DFT results

compound & space group & method & result \\
\hline
BaSn3S4 & P21/m & HSE06 hybrid DFT & computed band gap 1.52 eV \\
(100) BiGeSe surface & C2/m, No. 12 & r²SCAN+rVV10 & ionization potential (IP) 4.42 eV \\